Task: estimate the binary-encounter-Bethe (BEB) theory on Hartree-Fock orbitals with an ωB97M-V threshold result for gaseous RuEt(CO) (name: carbonyl(ethyl)ruthenium) (remark: not checked against measurements; Hartree-Fock's electronic state may differ from DFT's).
Answer: total electron-impact ionization cross section at 50 eV 13.6 Å², total electron-impact ionization cross section at 70 eV 14.5 Å², total electron-impact ionization cross section at 100 eV 14.2 Å², total electron-impact ionization cross section at 200 eV 11.6 Å², total electron-impact ionization cross section at 500 eV 6.96 Å² and total electron-impact ionization cross section at 1000 eV 4.26 Å²

Task: estimate the binary-encounter-Bethe (BEB) theory on Hartree-Fock orbitals with an ωB97M-V threshold result for gaseous Ge(vinyl)3 (name: trivinylgermanium) (remark: not checked against measurements).
Answer: total electron-impact ionization cross section at 50 eV 17.3 Å², total electron-impact ionization cross section at 70 eV 18.0 Å², total electron-impact ionization cross section at 100 eV 17.2 Å², total electron-impact ionization cross section at 200 eV 13.3 Å², total electron-impact ionization cross section at 500 eV 7.65 Å² and total electron-impact ionization cross section at 1000 eV 4.60 Å²

Task: estimate the binary-encounter-Bethe (BEB) theory on Hartree-Fock orbitals with an ωB97M-V threshold result for gaseous BCl(NMe3) (name: chloro(trimethylamine)boron) (remark: not checked against measurements).
Answer: total electron-impact ionization cross section at 50 eV 15.1 Å², total electron-impact ionization cross section at 70 eV 15.9 Å², total electron-impact ionization cross section at 100 eV 15.3 Å², total electron-impact ionization cross section at 200 eV 12.0 Å², total electron-impact ionization cross section at 500 eV 6.95 Å² and total electron-impact ionization cross section at 1000 eV 4.19 Å²

Q: What does binary-encounter-Bethe (BEB) theory on Hartree-Fock orbitals with an ωB97M-V threshold give for gaseous TaF2(OH) (name: difluoro(hydroxo)tantalum) (remark: not checked against measurements; Hartree-Fock's electronic state may differ from DFT's)?
A: The total electron-impact ionization cross section at 50 eV is 7.07 Å², the total electron-impact ionization cross section at 70 eV is 7.81 Å², the total electron-impact ionization cross section at 100 eV is 7.98 Å², the total electron-impact ionization cross section at 200 eV is 6.89 Å², the total electron-impact ionization cross section at 500 eV is 4.38 Å² and the total electron-impact ionization cross section at 1000 eV is 2.74 Å².

Task: estimate the binary-encounter-Bethe (BEB) theory on Hartree-Fock orbitals with an ωB97M-V threshold result for gaseous Mn(iPr-amd) (name: (N,N'-diisopropylacetamidinato)manganese) (remark: not checked against measurements; Hartree-Fock's electronic state may differ from DFT's).
Answer: total electron-impact ionization cross section at 50 eV 25.6 Å², total electron-impact ionization cross section at 70 eV 27.3 Å², total electron-impact ionization cross section at 100 eV 26.8 Å², total electron-impact ionization cross section at 200 eV 21.6 Å², total electron-impact ionization cross section at 500 eV 12.9 Å² and total electron-impact ionization cross section at 1000 eV 7.88 Å²

Q: What does binary-encounter-Bethe (BEB) theory on Hartree-Fock orbitals with an ωB97M-V threshold give for gaseous RhCp(OH2) (name: aqua(cyclopentadienyl)rhodium) (remark: not checked against measurements; Hartree-Fock's electronic state may differ from DFT's)?
A: The total electron-impact ionization cross section at 50 eV is 19.4 Å², the total electron-impact ionization cross section at 70 eV is 20.4 Å², the total electron-impact ionization cross section at 100 eV is 19.9 Å², the total electron-impact ionization cross section at 200 eV is 16.0 Å², the total electron-impact ionization cross section at 500 eV is 9.50 Å² and the total electron-impact ionization cross section at 1000 eV is 5.79 Å².

Q: What does binary-encounter-Bethe (BEB) theory on Hartree-Fock orbitals with an ωB97M-V threshold give for gaseous Rh(hfac)(cod) (name: (1,5-cyclooctadiene)(hexafluoroacetylacetonato)rhodium) (remark: not checked against measurements; Hartree-Fock's electronic state may differ from DFT's)?
A: The total electron-impact ionization cross section at 50 eV is 33.3 Å², the total electron-impact ionization cross section at 70 eV is 37.3 Å², the total electron-impact ionization cross section at 100 eV is 38.1 Å², the total electron-impact ionization cross section at 200 eV is 32.6 Å², the total electron-impact ionization cross section at 500 eV is 20.3 Å² and the total electron-impact ionization cross section at 1000 eV is 12.6 Å².

Task: estimate the binary-encounter-Bethe (BEB) theory on Hartree-Fock orbitals with an ωB97M-V threshold result for gaseous GeMe3 (name: trimethylgermanium) (remark: not checked against measurements).
Answer: total electron-impact ionization cross section at 50 eV 12.3 Å², total electron-impact ionization cross section at 70 eV 12.7 Å², total electron-impact ionization cross section at 100 eV 12.1 Å², total electron-impact ionization cross section at 200 eV 9.28 Å², total electron-impact ionization cross section at 500 eV 5.29 Å² and total electron-impact ionization cross section at 1000 eV 3.17 Å²

Task: estimate the binary-encounter-Bethe (BEB) theory on Hartree-Fock orbitals with an ωB97M-V threshold result for gaseous Rh(CO)(CNMe) (name: carbonyl(methyl isocyanide)rhodium) (remark: not checked against measurements; Hartree-Fock's electronic state may differ from DFT's).
Answer: total electron-impact ionization cross section at 50 eV 13.5 Å², total electron-impact ionization cross section at 70 eV 14.5 Å², total electron-impact ionization cross section at 100 eV 14.5 Å², total electron-impact ionization cross section at 200 eV 12.0 Å², total electron-impact ionization cross section at 500 eV 7.28 Å² and total electron-impact ionization cross section at 1000 eV 4.48 Å²

Q: What does binary-encounter-Bethe (BEB) theory on Hartree-Fock orbitals with an ωB97M-V threshold give for gaseous B(SH)2 (name: bis(sulfanyl)boron) (remark: not checked against measurements)?
A: The total electron-impact ionization cross section at 50 eV is 9.62 Å², the total electron-impact ionization cross section at 70 eV is 9.76 Å², the total electron-impact ionization cross section at 100 eV is 9.13 Å², the total electron-impact ionization cross section at 200 eV is 6.83 Å², the total electron-impact ionization cross section at 500 eV is 3.82 Å² and the total electron-impact ionization cross section at 1000 eV is 2.27 Å².

Q: What does binary-encounter-Bethe (BEB) theory on Hartree-Fock orbitals with an ωB97M-V threshold give for gaseous Ni(dmap)2 (name: bis(1-dimethylamino-2-propoxo)nickel) (remark: not checked against measurements; Hartree-Fock's electronic state may differ from DFT's)?
A: The total electron-impact ionization cross section at 50 eV is 30.8 Å², the total electron-impact ionization cross section at 70 eV is 34.0 Å², the total electron-impact ionization cross section at 100 eV is 34.4 Å², the total electron-impact ionization cross section at 200 eV is 29.0 Å², the total electron-impact ionization cross section at 500 eV is 17.9 Å² and the total electron-impact ionization cross section at 1000 eV is 11.1 Å².

Task: estimate the binary-encounter-Bethe (BEB) theory on Hartree-Fock orbitals with an ωB97M-V threshold result for gaseous GeMe2Cl (name: chlorodimethylgermanium) (remark: not checked against measurements).
Answer: total electron-impact ionization cross section at 50 eV 12.0 Å², total electron-impact ionization cross section at 70 eV 12.5 Å², total electron-impact ionization cross section at 100 eV 11.9 Å², total electron-impact ionization cross section at 200 eV 9.10 Å², total electron-impact ionization cross section at 500 eV 5.19 Å² and total electron-impact ionization cross section at 1000 eV 3.10 Å²

Q: What does binary-encounter-Bethe (BEB) theory on Hartree-Fock orbitals with an ωB97M-V threshold give for gaseous Si(OtBu)3 (name: tris(tert-butoxo)silicon) (remark: not checked against measurements)?
A: The total electron-impact ionization cross section at 50 eV is 34.6 Å², the total electron-impact ionization cross section at 70 eV is 37.5 Å², the total electron-impact ionization cross section at 100 eV is 37.1 Å², the total electron-impact ionization cross section at 200 eV is 30.0 Å², the total electron-impact ionization cross section at 500 eV is 17.8 Å² and the total electron-impact ionization cross section at 1000 eV is 10.8 Å².

Q: What does binary-encounter-Bethe (BEB) theory on Hartree-Fock orbitals with an ωB97M-V threshold give for gaseous Fe(CO)3(PH3) (name: tricarbonyl(phosphine)iron) (remark: not checked against measurements; Hartree-Fock's electronic state may differ from DFT's; a ground state's spin is unsure)?
A: The total electron-impact ionization cross section at 50 eV is 12.9 Å², the total electron-impact ionization cross section at 70 eV is 14.4 Å², the total electron-impact ionization cross section at 100 eV is 14.7 Å², the total electron-impact ionization cross section at 200 eV is 12.7 Å², the total electron-impact ionization cross section at 500 eV is 8.08 Å² and the total electron-impact ionization cross section at 1000 eV is 5.07 Å².

Task: estimate the binary-encounter-Bethe (BEB) theory on Hartree-Fock orbitals with an ωB97M-V threshold result for gaseous W(OMe) (name: methoxotungsten) (remark: not checked against measurements; Hartree-Fock's electronic state may differ from DFT's; a ground state's spin is unsure).
Answer: total electron-impact ionization cross section at 50 eV 9.52 Å², total electron-impact ionization cross section at 70 eV 9.83 Å², total electron-impact ionization cross section at 100 eV 9.47 Å², total electron-impact ionization cross section at 200 eV 7.51 Å², total electron-impact ionization cross section at 500 eV 4.44 Å² and total electron-impact ionization cross section at 1000 eV 2.71 Å²

Task: estimate the binary-encounter-Bethe (BEB) theory on Hartree-Fock orbitals with an ωB97M-V threshold result for gaseous SiH2(NMe3) (name: dihydrido(trimethylamine)silicon) (remark: not checked against measurements).
Answer: total electron-impact ionization cross section at 50 eV 14.6 Å², total electron-impact ionization cross section at 70 eV 15.0 Å², total electron-impact ionization cross section at 100 eV 14.3 Å², total electron-impact ionization cross section at 200 eV 11.0 Å², total electron-impact ionization cross section at 500 eV 6.32 Å² and total electron-impact ionization cross section at 1000 eV 3.80 Å²